According to HSE06 ΔSCF on r²SCAN+rVV10 geometries, a C atom (in C4H10AlO; bonded to H, O and 2 C) of the adsorbed product of the step O-H* + AlMe2(OiPr) → O-AlMe(OiPr)* + CH4 on amorphous Ta2O5 with 4.7 OH per nm² (coverage 0.79 per nm²) (remark: not checked against measurements; one small patch, and a learned potential made the glass; the surface is metastable, as it has a lower form; the product may have lower forms) has a C 1s BE shift from gas-phase DMAI (reference atom: C bonded to H, O and 2 C) of -1.08 eV.
According to optB88-vdW//rev-vdW-DF2, HCOO* on Mo(321) with C5H5 preadsorbed at 2.4 nm⁻² (in-plane cell area 1.67 nm²) (remark: the same calculation in rev-vdW-DF2 missed its lab check on clean surfaces; the layer has a lower arrangement that the search missed; the clean surface's cell may differ in width) has a shift in adsorption energy vs. the clean surface (positive if weaker) of 0.11 eV.
At the DFT (r2SCAN) level, oxygen vacancy (V_O) close to the interface between amorphous ZrO2 and amorphous SiO2 (within a-SiO2, 2.7 Å beyond interface 2, first shell of 2 Si) (remark: one site in one model; not converged with the cell's size; the same calculation in HSE06 missed its lab check) shows a disproportionation energy U_eff for 2 D^q → D^(q+1) + D^(q−1), q = +1 of -1.02 eV.
According to hybrid DFT (HSE06), the Cl–Si complex (Cl_O–Si_Al) in alpha-alumina (charge +1, spin 1/2, about C1 symmetry, nucleus: Si with 3 O at 1.68 to 1.73 Å and 1 Cl at 2.38 Å, part of the defect and with the most spin) (remark: this charge is never the stable one) has a net spin within the atom's Voronoi cell of 0.517 electrons, an integrated s spin density inside the atomic PAW sphere of 0.232 electrons, a spin-up minus spin-down p occupation in the atom's PAW sphere of 0.148 electrons and a d-orbital spin population in the atom's PAW sphere of 0.010 electrons.
At the HSE06 ΔSCF on r²SCAN geometries level, the O atom (of those within 4 Å) whose 1s level changes most at an O vacancy holding two H (charge 0) in a-In2O3 (remark: not checked against measurements; a learned potential made the glass; some sites aren't minima in HSE06; some sites include a lasting rearrangement of the glass) shows an avg. ΔBE(O 1s) (7 sites, vs. mean O BE of the defect-free film) of -0.04 eV, a shift in O 1s core-electron binding energy (ΔCEBE) from the O average of the film without defects, minimum of 7 sites of -0.35 eV, an O 1s binding energy minus its mean over O atoms in the defect-free film, highest of 7 sites of 0.25 eV, a dispersion (1 s.d.) of oxygen 1s core-level shifts among 7 sites of 0.23 eV, an O 1s ⟨ΔE_b⟩ over the 3 sites with bonds to 3 In (zero at the mean O binding energy of the film without defects) of -0.25 eV and an O 1s ⟨ΔE_b⟩ over the 4 sites with bonds to 4 In (zero at the mean O binding energy of the film without defects) of 0.11 eV.
At the HSE06-D3(BJ)//r²SCAN+rVV10 with a ωB97M-V cluster correction level, the etch step (*C)3CH + NF2(g) → (*C)3C• + NHF2(g) (NF2• taking H) on diamond(111) with one H on each top C atom (simulation cell of 0.88 nm²) (remark: r2SCAN+rVV10 missed its lab check on barriers; semilocal DFT tends to lower or remove radicals' barriers) shows a TS energy relative to isolated reactants of 1.04 eV and an E(TS) − E(adsorbed products) of 0.24 eV.
According to DFT (r2SCAN), an O atom (bonded to 1 In and 3 Ga; 3.90 Å from the defect) at interstitial H (charge -1; as a hydroxyl; nearest metals Ga at 2.4 Å, Ga at 2.6 Å, In at 2.6 Å, Ga at 2.7 Å and In at 3.0 Å) in amorphous In-Ga oxide (In:Ga = 1:2) (remark: such values missed their lab check; a learned potential made the glass; metals trap two of the electrons, and in HSE06 such forms are almost never as stable as charge +1) has a C_Q (e²qQ/h) of ¹⁷O of 2.56 MHz and an electric field gradient asymmetry parameter of 0.67.
At the r²SCAN+rVV10 level, the reaction Al-O-H* + SiH(NMe2)3 → Al-O-SiH(NMe2)2* + HNMe2 (next cycle's ligand exchange; following O-H* + AlMe3 → O-AlMe2* + CH4 and then O-AlMe2* + H2O → O-AlMe(OH)* + CH4 and then O-AlMe(OH)* + H2O → O-Al(OH)2* + CH4; the grafted Al is bonded to one O and one OH of the surface) on (101) surface of α-cristobalite SiO2 with 4.9 Q³ silanols per nm² (in-plane supercell area of 1.63 nm²) (remark: the starting surface has a lower form) shows a zero-point energy correction to the adsorption energy before reaction of 0.00 eV and a reaction zero-point energy change ΔZPE (infinitely separated reactants to infinitely separated products) of 0.01 eV.
At the optB86b-vdW on r²SCAN geometries level, Sn hopping between interstitial positions in cubic titanium nitride (TiN) [Fm-3m, cubic] (remark: not checked against measurements) shows a migration barrier in all three dimensions of 1.94 eV, a solution energy at the highest saddle point, relative to bulk Sn of 16.56 eV, a true interstitial energy above the ground-state configuration on a host lattice site of 0.69 eV and an interstitial migration energy E_m along a path that never takes a substitutional site of 1.25 eV.
According to DFT (r2SCAN), a Zn atom (bonded to 4 O; 3.80 Å from the defect) at an O vacancy holding two H (charge +2; as one H on metal and a hydroxyl; the missing O was bonded to 2 Ga and 1 Zn; nearest metals Zn at 1.7 Å, Ga at 1.8 Å, Ga at 3.0 Å, Ga at 3.1 Å and Ga at 3.6 Å) in amorphous Ga-Zn-O with Ga:Zn = 1:1 (remark: such values missed their lab check; a learned potential made the glass; includes a lasting rearrangement of the glass) has a ⁶⁷Zn NQCC (C_Q) of 15.1 MHz and an electric field gradient asymmetry parameter of 0.15.
At the r²SCAN ΔSCF on r²SCAN+rVV10 geometries level, a surface Si atom (bonded to H and 2 Si; 0.1 Å above the adsorbate-free surface's top heavy atom) beside adsorbed atomic H on H/Si(100)-(2×1) (1 ML, one H per dimer atom) (θ = 0.85 nm⁻²) (remark: its lab check passed, but had no case like this; a bond of the surface opens; less sure, as electrons probably drifted into a level that the hole pulls down) shows a Si 2p3/2 core-level binding energy (CLBE, from the surface's pre-adsorption vacuum level, aligned to one measured peak) of 104.01 eV, a ΔBE(Si 2p3/2) vs. the substrate peak of 0.16 eV and a screening component of the substrate-referenced silicon 2p3/2 binding-energy shift of 0.11 eV.
At the RPBE ΔSCF on r²SCAN+rVV10 geometries level, a C atom (in C2H3O; bonded to O and C, and to 3 Ti of the surface) of reacted acetic acid (split into C2H3O (on Ti) and OH (on Ti)) on bare Ti(0001) slab (θ = 0.84 nm⁻²) (remark: not checked against measurements; other products may be lower) shows a C 1s binding energy shift with respect to C bound to 2 O and another C in gaseous AcOH (adsorbate-free surface's work function added) of -6.23 eV.
According to r²SCAN+rVV10, an individual Hf atom on an uncovered GaN(10-10) substrate (remark: this method missed its lab check on metal adatoms; a lower site may have been missed; the adatom is metastable, as it's lower once it enters or rearranges the surface) has an adsorption energy relative to the free atom (negative = bound) of -5.800 eV.
According to r²SCAN+rVV10, an O vacancy near the interface of amorphous SiO2 on one-layer MoS2 (4.5 Å into the amorphous SiO2 from interface 1, total charge 0, reaction: Si-Si + a free H atom → Si• + H-Si, or a bridge of H) (remark: one path at one site in one model; may include a change elsewhere in the stack; the start was held apart, and is no minimum; not checked against measurements) has a total-energy change from initial to final state of -0.79 eV.
At the LDA on PBEsol geometries level, a random distribution of Ar on the Sc sublattice of cubic scandium trialuminide (Al3Sc) [Pm-3m, cubic] (concentration 12% on the scandium sublattice, 2.9 per 100 sites overall) shows a density of states at the Fermi level of 0.34 states/(eV atom).
At the DD-PBE0 on HSE06 geometries level, Sn on Hf's site next to Sr on Hf's site in monoclinic HfO2 [P21/c] (charge -1, spin 1/2, about C1 symmetry, nucleus: Sr with 7 O at 2.27 to 2.52 Å, part of the defect, 4.45 Å from the atom with the most spin) (remark: this charge is never the stable one; the isotropic part lacks core polarization) shows an isotropic ⁸⁷Sr hyperfine coupling constant of -11.8 MHz and a dipolar hyperfine coupling constant T of ⁸⁷Sr (A∥ = a_iso + 2T) of -3.51 MHz.
At the optB86b-vdW on r²SCAN geometries level, Ta migration by the vacancy mechanism in AuAl2 [Fm-3m] (on Al's site, paired with a vacancy of Al) (remark: the same calculation in r2SCAN missed its lab check) shows an activation energy of diffusion at a fixed vacancy concentration of 1.05 eV.
At the r²SCAN+rVV10 on rescaled PBEsol geometries level, the [001] step on the (110) surface of cubic rhodium (Rh) [Fm-3m, cubic] (non-reconstructed (320) vicinal slab, 1 ML step height, 6.7 Å terrace width) (remark: this method missed its lab check; run without spin, though a magnetic state lies lower) shows a step energy per repeat unit along the edge of 292 meV and a step energy per unit length of 76.9 meV/Å.
According to transition-state theory on r²SCAN+rVV10, a single In adatom at a B step (with a triangular microfacet) of Ir(111) (remark: this method missed its lab check on barriers; the program warned about an electronic state; only a scale, as the barrier is under 3 kT) has an intralayer hop rate per path on the terrace, 100 °C of 9.5e+10 s⁻¹, an intralayer hop rate per path on the terrace, 250 °C of 2e+11 s⁻¹ and an intralayer hop rate per path on the terrace, 400 °C of 3e+11 s⁻¹.
At the DFT (PBEsol) level, Ti-alloyed polar Pca2₁ ZrO2 with Ti on 12.5% of cation sites ((001) film, in-plane biaxial strain -2%, a single quasi-random Zr28Ti4O64 configuration, best (lowest) unconstrained path found for reversing P in 32 f.u.) (remark: not checked against measurements; the path passes a structure below both polar states) shows a ferroelectric switching energy barrier of 18.6 meV per formula unit.
At the B2GP-PLYP-D3(BJ)//ωB97X-D3(BJ) level, the gas-phase dissociation CrCp(CO)(NO) → CrCp(CO) + NO (remark: not checked against measurements) shows a dissociation energy at 0 K of 1.43 eV.
At the B3LYP-D4/C-PCM level, the second transition state in the aqueous cleavage of the Si-O bond of Si(OH)2-O in the ring Si(OH)2O(SiH2O)3 (a cluster model of SiO2) by HO2⁻ (keeping its O-O bond) (3 further explicit waters, etchant at 1 mol/L, associative path; at this point: Si-O breaks) shows a d(Si–O) for the bond to the leaving group of 2.360 Å and a modulus of the imaginary frequency ω_i of 202 1/cm.
According to HSE06 ΔSCF on r²SCAN geometries, a Ga atom (neighbours O at 1.85, 1.86 and 1.88 Å; H at 1.55 Å; nearest metal Zn at 2.98 Å; 1.55 Å from the defect) at interstitial H (charge -1; as H on metal; nearest metals Ga at 1.5 Å, Zn at 2.0 Å, Ga at 3.0 Å, Ga at 3.3 Å and Ga at 3.3 Å) in amorphous Ga-Zn-O with Ga:Zn = 5:1 (remark: not checked against measurements; a learned potential made the glass; usually not the lowest form at this charge; includes a lasting rearrangement of the glass; without the cell's charged background, about 0.2 eV higher per unit of positive charge) has a Ga 2p BE shift vs. mean Ga BE of the defect-free film of -0.04 eV.
According to PBEsol ΔSCF on r²SCAN+rVV10 geometries, a C atom (bonded to 3 F and C; C-F 1.32 to 1.37 Å, C-C 1.54 Å) of intact adsorbed hexafluoroacetylacetone (enol) on bare MgO(100) (coverage 0.71 per nm²) (remark: its lab check passed, but had no case like this; at best metastable, as a reacted form is lower; a bond of the surface opens; less sure, as electrons probably drifted into a level that the hole pulls down) has a C 1s core-level binding energy (CLBE, from the surface's pre-adsorption vacuum level, aligned to one measured peak) of 296.63 eV.
At the r²SCAN with a full core hole level, an O atom (neighbours In at 2.03 Å (which has 5 O), In at 2.09 Å (6 O), In at 2.12 Å (5 O)) in amorphous In-Ga-O with In:Ga = 1:1 (non-defective cell, melt-quench realization 5, spectrum broadened by 1 eV, photon energies calibrated using the experimental ZnO peak) (remark: not checked against measurements; a learned potential made the glass) shows an O K-edge absorption intensity at the top of peak 1 of 5 (as a cross section) of 0.92 Mb, an absolute height of the 2nd of 5 peaks in the oxygen K-edge absorption spectrum of 0.76 Mb, an O K-edge absorption cross section at the 3rd of 5 peaks of 0.59 Mb, an O K-edge XAS peak cross-section (peak 4 of 5) of 0.37 Mb and an O K-edge XAS peak cross-section (peak 5 of 5) of 0.41 Mb.
At the binary-encounter-Bethe (BEB) theory on G0W0 levels//ωB97X-D3(BJ) level, gaseous CCl4 (name: carbon tetrachloride) (remark: not checked against measurements) shows an ionization rate constant K_iz for Maxwellian electrons at T_e = 2 eV of 2.3e-16 m³/s, an ionization rate constant K_iz for Maxwellian electrons at T_e = 3 eV of 2.4e-15 m³/s, an ionization rate constant K_iz for Maxwellian electrons at T_e = 5 eV of 1.8e-14 m³/s and an ionization rate constant K_iz for Maxwellian electrons at T_e = 10 eV of 1e-13 m³/s.
According to ωB97M-V/SMD//B3LYP-D4, HCl-mediated Al–N bond scission in the AlN model cluster AlF2(H2O)-NHAl(OH)2(H2O) in water (3 additional explicit water molecules, 1 M preassociated etchant, incoming ligand binds to the metal first) (remark: this method missed its lab check; the metal has fewer neighbors than in many solids, so may react far more easily than its film; the metal may hold too few waters; ωB97M-V's barriers on metals are below measured ones; forms with a further bridge, which can be much lower, were left out) has a gas-phase electronic contribution to ΔG‡ at 25 °C of 87.5 kJ/mol, a continuum solvation contribution to the Gibbs energy of activation at 25 °C of -3.4 kJ/mol, a zero-point component ΔE_ZPE of the Gibbs activation energy at 25 °C of -9.5 kJ/mol, a thermal enthalpy contribution to ΔG‡ at 25 °C of -0.1 kJ/mol and a contribution of the entropy of activation to ΔG‡ at 25 °C (−TΔS‡) of -1.2 kJ/mol.
According to r²SCAN+rVV10, one HF molecule in amorphous GeO2 (at one cell's lowest site, centred 2.43 Å from the nearest atom of the undisturbed glass, closest contact H to O 1.50 Å, at rest) (remark: a learned potential made the glass) has a net charge of the molecule from Bader analysis of -0.06 e, a molecular bond distance d_mol of 0.985 Å, a maximum atomic displacement of the glass of 0.36 Å and an E_strain (glass) of 0.20 eV.
At the ωB97X-D3(BJ) level, the gas-phase abstraction ZrF4 + GeH3 → ZrF3 + GeH3F shows a first reactant's reacting Zr–F bond length of 1.90 Å, a MBO(Zr–F) for the reacting bond in the first reactant of 0.92 and a Hirshfeld partial charge on the Zr atom of the first reactant of 1.06 e.
According to rev-vdW-DF2, Ni(Me-amd)2 adsorbed on Al-terminated NiAl(100) (Me-amd: N,N'-dimethylacetamidinate) (remark: this method missed its lab check on binding energies; some starts fell apart, so it may be short-lived) has a harmonic Gibbs free energy of adsorption at 10 Pa and 200 °C of -4.43 eV, a harmonic Gibbs free energy of adsorption at 10 Pa and 300 °C of -4.04 eV and a harmonic Gibbs free energy of adsorption at 10 Pa and 400 °C of -3.65 eV.
At the transition-state theory on RPBE with r²SCAN+rVV10's prefactor level, a single Al adatom on Al(111) with Ti in a quarter of its top layer (remark: not checked against measurements; the added element's arrangement is assumed; only a scale, as the barrier is under 3 kT) shows a jump rate per path along the easiest diffusion direction at 25 °C of 1.8e+11 s⁻¹, a jump rate per path along the easiest diffusion direction at 100 °C of 3.1e+11 s⁻¹, a jump rate per path along the easiest diffusion direction at 250 °C of 6e+11 s⁻¹ and a jump rate per path along the easiest diffusion direction at 400 °C of 8.5e+11 s⁻¹.
At the r²SCAN ΔSCF level, the Sc–vacancy complex (Sc_Al–V_N) in aluminum nitride (AlN) (charge +3, atom: N with 3 Al at 1.88 to 1.89 Å and 1 Sc at 2.00 Å, 2.0 Å from the defect) (remark: such values missed their lab check) shows a N 1s core-electron binding energy shift (ΔCEBE) relative to the pristine lattice of 1.03 eV, a N 1s BE shift due to initial-state effects, relative to the perfect lattice of 1.25 eV and a final-state relaxation contribution to the N 1s BE shift from the perfect-lattice value of -0.22 eV.